{"formula": "monoclinic VMoCo2Ni2", "sg": "C2, No. 5", "xc": "PBE", "remark": "doubtful", "energy of mixing from VMoNi4 and VMoCo4 in the C2/m structure [meV/atom]": 7.878}